Simulation summary

| compound | space group | system | method | result |
|---|---|---|---|---|
| SrSi<sub>7</sub>P<sub>10</sub> | P1, #1 | at 300 K | r²SCAN | lattice thermal conductivity within one 100 nm grain (a) 1.7 W/(m K); lattice thermal conductivity within one 100 nm grain (b) 1.4 W/(m K); lattice thermal conductivity within one 100 nm grain (c) 1.3 W/(m K) |
| SrVO2(PO4) | P21/c | - | r²SCAN | energy above hull 0.0 meV/atom; cohesive energy 5.81 eV/atom; density 3.86 g/cm³ |